* cubic ZrN (100) on top of orthorhombic CaSc2O4 (001): r2SCAN+rVV10 closest atomic contact across the interface 2.27 Å, interface dipole (ID) 0.10 eV
* cubic LaH2 (111) on top of tetragonal TiAl (110): r2SCAN+rVV10 interfacial work of separation 1.73 J/m2, closest atomic contact across the interface 1.87 Å, Φ(LaH2) − Φ(TiAl) -1.54 eV
* In_Ge substitutional defect at the interface between Al(001) and Ge(001), areal density 1.55 × 10¹⁴ cm⁻²: HSE06 hybrid DFT (remark: an idealized interface; the same calculation in r2SCAN failed its lab check) n-SBH shift relative to the undoped interface 0.11 eV
* cubic Fe (111) on top of hexagonal GaS (0001): r2SCAN+rVV10 closest atomic contact across the interface 2.21 Å, interface dipole (ID) -0.39 eV
* Ni3Sb/ZnO (10-10) stack: r2SCAN meta-GGA interface energy E_int 1.10 J/m2
* hexagonal MnBi (10-10) on orthorhombic inverse perovskite Sr3SiO (100): r2SCAN+rVV10 with HSE06 band edges (remark: this method failed a lab check: a barrier's change between two metals on one substrate) Schottky barrier height for electrons 0.81 eV, Schottky barrier height for holes -0.13 eV
* GaN with an a-Ga0.8Hf0.2O1.6 overlayer: r2SCAN meta-GGA (remark: a learned potential made the glass) insulator density 5.862 g/cm³, insulator ε_∞ 3.481
* Si with an a-Hf0.5Ti0.5O1.45N0.36 overlayer: dielectric-dependent PBE0 (remark: a learned potential made the glass; this method failed its lab check) calculated E_g (insulator) 4.005 eV
* I41/amd HfSiO4(110) on P212121 BaGeO3(001): r2SCAN+rVV10 with HSE06 band edges valence band discontinuity ΔE_v (positive if higher in HfSiO4) -0.74 eV, conduction band discontinuity ΔE_c (positive if higher in HfSiO4) 1.05 eV
* Al (111)–Pt2Si (112) interface: r2SCAN+rVV10 (remark: this method failed its lab check) interfacial work of separation 2.86 J/m2, work of adhesion (limited to the metal's work of cohesion) 2.06 J/m2, wetting angle θ 0 degrees
* cubic Ge (110)/hexagonal Si3N4 (10-10) heterostructure: r2SCAN+rVV10 with HSE06 band edges valence band discontinuity ΔE_v (positive if higher in Ge) 2.14 eV, conduction band discontinuity ΔE_c (positive if higher in Ge) -2.98 eV
* ScPd2Ga on F-terminated diamond(110): r2SCAN with HSE06 band edges (remark: this method failed its lab check) Schottky barrier height for electrons 0.33 eV, Schottky barrier height for holes 4.97 eV
* Ga_Si substitutional impurity at the NiSi(100)∥Si(111) interface, areal density 1.3 × 10¹⁴ cm⁻²: HSE06 hybrid DFT (remark: an idealized interface; the same calculation in r2SCAN failed its lab check) Φ_Bn 0.54 eV, Schottky barrier height for holes 0.61 eV
* Pm-3m Pd3Sn(100) on C2/m Al2O3(100): r2SCAN+rVV10 closest atomic contact across the interface 2.45 Å, interface dipole (ID) 1.17 eV
* cubic GaSb (110)/cubic InP (110) heterostructure: r2SCAN+rVV10 (remark: this method missed its lab check) conduction band discontinuity ΔE_c (positive if higher in GaSb) 0.24 eV
* Be on BP(110): r2SCAN with HSE06 band edges (remark: this method failed a lab check: a barrier's change between two contacts on one III–V crystal; this method failed a lab check: a barrier's change between two nitrides or other such compounds on Si or Ge) Schottky barrier height for electrons 1.42 eV, Schottky barrier height for holes 0.53 eV